crystal  space group  system  functional  electron band mass [mₑ]
In2GaAlS6  R3  -  PBE+D2  0.09
monoclinic Ag2GeO2  No. 15  +3% uniaxial strain parallel to [001]  PBEsol  0.76